transition-state theory on r2SCAN+rVV10 gives dicarbonyl(cyclopentadienyl)cobalt adsorbed on SiOCH, modeled as methylated amorphous SiO₂ with 2.8 Si-CH₃ and 1.4 OH per nm² (1.45 nm² surface unit cell, gas-phase pressure of 10 Pa) (remark: not checked against measurements; one patch of a glass that a learned potential made; the slab may have a lower form) a log10(equilibrium coverage) of the molecularly adsorbed species at 250 °C, as a fraction of sites and with reactions neglected of -7.3.